[r²SCAN+rVV10] Hf(NMe2)4 adsorbed on bare hexagonal La2O3(0001), coverage 0.83 per nm², intact: closest bonding distance of adsorbate N to surface La = 2.75 Å, closest bonding distance of adsorbate Hf to surface O = 2.11 Å, largest Hf-N bond length change upon adsorption = 0.102 Å, largest C-N bond length change upon adsorption = 0.019 Å, largest C-H bond length change upon adsorption = 0.011 Å